Simulation summary

RPBE run on (11-20)-oriented CoAg surface [P-6m2, No. 187], 8.1 Å thick film finished: E_vac − EF = 4.01 eV
DFT (PBE) run on (001)-oriented B1 indium nitride surface, 7.1 Å thick film finished: E_vac − EF = 4.31 eV
r2SCAN meta-GGA run on (110)-oriented MnFePtNi surface [P4mm, No. 99], 5.7 Å thick film finished: E_vac − EF = 4.63 eV
DFT-LDA run on (10-10)-oriented MgAl surface [R-3m, No. 166], 6.2 Å thick film finished: E_vac − EF = 3.69 eV
DFT (PBEsol) run on HfZrSn₂Se₈, 2D form (remark: doubtful) finished: E_vac − EF = 5.81 eV
RPBE run on YTaC2 [R-3m], (11-20) surface, 8.1 Å film finished: E_vac − EF = 3.22 eV
DFT (PBEsol) run on (010)-oriented Nb₄As₃P surface [Cm, No. 8], 8.5 Å thick film finished: E_vac − EF = 4.48 eV
DFT-LDA run on (001)-oriented PtCu₂ surface [P2₁/m, No. 11], 12.8 Å thick film finished: E_vac − EF = 5.60 eV
DFT (PBE) run on Ta2Pt2S6TeSe, sheet (remark: doubtful) finished: E_vac − EF = 5.00 eV
DFT (PBE) run on (100)-oriented C54 titanium digermanide surface, 5.1 Å thick film finished: E_vac − EF = 4.64 eV
r2SCAN meta-GGA run on radium, thin film exposing the (110) face, roughly 11 Å in thickness, outermost Ra sites occupied by Ba finished: E_vac − EF = 2.38 eV
RPBE run on AuCuSn2 [P-3m1], (11-20) surface, 8.5 Å film finished: E_vac − EF = 4.20 eV